DFT results

At the DFT-HSE06 level, an Al dopant on a Zn site neighboring a N dopant on an O site in ZnO (global-minimum configuration found for each charge state) (remark: the pair may not be bound; not checked against measurements) shows an E_f(strained) − E_f(unstrained) for q = +1 at EF = E_VBM, hydrostatic ΔV/V0 = -1.5% of -12 meV, an E_f(strained) − E_f(unstrained) for q = +1 at EF = E_VBM, hydrostatic ΔV/V0 = +1.5% of 8 meV, a formation energy at -2% (001) biaxial strain relative to the unstrained crystal, charge state +1, Fermi level at the valence band maximum of 99 meV, a formation energy at +2% (001) biaxial strain relative to the unstrained crystal, charge state +1, Fermi level at the valence band maximum of -87 meV, a strain-induced shift in formation energy for the lowest-energy defect orientation, uniaxial stress along [100], -1% strain, q = +1, EF = E_VBM of 31 meV and a strain-induced shift in formation energy for the lowest-energy defect orientation, uniaxial stress along [100], +1% strain, q = +1, EF = E_VBM of 4 meV.
At the HISS level, an Au dopant on a Ga site in beta-Ga₂O₃ (#12) (at the Ga site with 6 O neighbors (average distance 2.00 Å), spin moment 1 μB in the -1 charge state and 0 μB in the -2 charge state) (remark: it has rearranged away from the named sites; such values missed their lab check) shows a vertical electron photoionization energy of the defect in charge state -2 of 2.85 eV.
According to DFT (LDA), wurtzite GaN alloyed with Ca and Si at 16.7% and 16.7% of the cation sites, respectively ((0001) film, 0% biaxial strain, Ga₃₂Ca₈Si₈N₄₈ SQS cell, homogeneous polarization switching via the h-BN-like structure) (remark: the same calculation in r2SCAN+rVV10 missed its lab check; real films switch at far lower fields) has a forward intrinsic coercive field (maximum-slope estimate from the switching path) of 42.7 MV/cm and a backward-switching intrinsic Ec, from the steepest gradient of the energy–polarization path of 46.1 MV/cm.
At the DD-r2SCAN level, a vanadium dopant on a Si site in 3C-SiC (#216) (total spin moment of 0 μB in the +1 charge state and 1 μB in the 0 charge state) (remark: such barriers missed their lab check, and real ones can be far lower) shows a classical barrier for electron capture at charge state +1 (configuration-coordinate diagram) of 0.62 eV, an electron capture barrier from Marcus theory (initial charge state +1) of 0.62 eV, a classical barrier to hole trapping by the defect in charge state 0, from configuration-coordinate curves of 0.71 eV and a Marcus barrier for hole capture in charge state 0 of 0.63 eV.
According to DD-RSH-CAM, interstitial Cl in Dy2O3 (Ia-3) (remark: a lower state may be missing; the carriers may be the host's own; a charge may not be stable; the host's gap may be too wide; this method missed its lab check; 4f levels left out) has a (+/2+) double donor level above the valence band of 1.48 eV and a (+/2+) double donor level below the conduction band of 5.24 eV.
At the rev-vdW-DF2 level, the band of the O-H stretch of weakly hydrogen-bonded OH bonded to Si (the higher in wavenumber of 2 such; 2 modes per cell) at the reacting site before the step Mo(CO)6 → Mo(CO)5* + CO on alpha-cristobalite SiO₂ (101) surface carrying 4.9 × 10¹⁴ single silanols/cm² (cell area 1.6 nm²) shows a mean internuclear distance r of the bonds taking part in the stretch of 0.976 Å.
At the DFT-r2SCAN level, one additional B atom incorporated in an amorphous WSi₂ matrix (energetically preferred site, mean of the cells) (remark: a most stable site has a host atom moved to another place, and a lower one may have been missed; a learned potential made the glass) shows a closest host-atom distance from B of 2.05 Å and a Nc of B of 6.3.
According to rev-vdW-DF2, the reaction N2H4* → 2 NH2* on Mo(110) precovered with 2.3 (EtCp) per nm² (1.75 nm² cell) (remark: not checked against measurements) has a ΔrE for separately adsorbed species of -2.80 eV.
At the optB86b-vdW on r2SCAN geometries level, vacancy-assisted Na migration in hexagonal Ti₃SiC₂ (#194) (occupying the Si lattice site, associated with a missing Si atom) (remark: the same calculation in r2SCAN missed its lab check; diffusion in real samples may be far faster) shows a Q with thermal equilibrium vacancies (relative to bulk Si) of 3.24 eV.
At the PBEsol on HSE06 geometries level, Ti on Hf's site next to interstitial H in HfO2 (Pca21) (charge 0, spin 1/2, about C1 symmetry, nucleus: Hf with 7 O at 2.05 to 2.30 Å, 3.37 Å from the atom with the most spin) (remark: the electron may be partly the host's own) shows a site spin magnetisation (Voronoi-cell integration) of 0.004 electrons.
At the DFT-PBEsol level, antipolar orthorhombic (Pbca) HfO₂ co-doped with 9.38 cat.% Sc and 9.38 cat.% P (no applied stress, one SQS realization with cell contents Hf₂₆Sc₃P₃O₆₄) (remark: not checked against measurements) shows a shortest lattice parameter of the pseudocubic cell of 5.020 Å, a middle pseudocubic lattice parameter of 5.069 Å and a longest edge of the pseudocubic cell of 5.215 Å.
According to PBE0-D3(BJ) on r2SCAN+rVV10 geometries, the reaction Si-C + HBr → Si-Br + H-C of one molecule with one Si-C bond in hydrogenated amorphous silicon-carbon alloy (a-SiC:H) with 42 at.% H (model composition Si₄₀C₄₄H₆₀) (one representative site: d(Si–C) = 1.92 Å, attacked Si neighbors 4 C, leaving C neighbors 2 H + 2 Si, ∠Si–C–X = 103°, 109°, 120° from this bond) (remark: the glass is a bond-switching model; the highest of 2 saddles; a higher saddle may lie on the way) has a theoretical supercell bandgap at the Γ point in the transition state of 4.40 eV.
According to r2SCAN+rVV10, interstitial N at the coincidence interface of Si-terminated CoSi2(111) with two sheets of graphene (one solute in every 1.10 nm², 3:7 surface cells coincident, 10.9° twist, graphene lattice strained by 0.1% and 0.1%) (remark: not checked against measurements; an idealized interface, with no sites tried inside the graphene) has a free-surface segregation energy from its most stable form, which pushes one Co off its site into an interstice, in bulk CoSi2 (negative if bound) (solute on the graphene fracture surface) of 3.23 eV.
According to ωB97M-V without VV10//ωB97X-D3(BJ), gaseous TeCl(NHtBu) (name: (tert-butylamido)chlorotellurium) has a total dipole moment of 2.72 D.
At the RPBE on rescaled r2SCAN geometries level, a free-standing (010) nanofilm (thickness 0.62 nm) of orthorhombic TiSi₂ (#70) (a the smallest lattice constant and c the largest, thickness 9 atomic layers, Si outermost on each face with the cut 0.72 Å above the next Ti layer, ordered one-sided adsorption of 4.9 F atoms per square nanometer on top) (remark: not checked against measurements) shows a [E(slab + n F) − E(slab) − (n/2) E(F₂)]/n without ZPE of -4.08 eV.
At the TASK level, missing O atom near the interface of amorphous SiO₂ with amorphous InGaZnO₄ (in the amorphous SiO₂, 0.1 Å away from interface 2) (remark: one site in one model; shallow levels aren't counted; a nearby site is lower; a lower state of another sort isn't counted) shows a stable charge state q at EF = EV (amorphous InGaZnO₄) of 2 e and a q at EF = E_CBM of amorphous InGaZnO₄ of 0.00 e.